{"compound": "Zn2IrTa", "space_group": "F-43m, No. 216", "system": "(110) surface plane, slab thickness = 10.9 Å", "method": "r2SCAN", "mean distance to the nearest neighbour [Å]": 2.587, "distance between the film's outermost nuclei [Å]": 9.891, "shortest distance between two atoms [Å]": 2.533}
{"compound": "Ga4Cu2NiSr", "space_group": "R-3m, No. 166", "system": "(10-10) surface plane, slab thickness = 4.7 Å", "method": "AM05", "remark": "doubtful: it includes the strain energy of another functional's geometry", "surface energy [J/m2]": 1.1}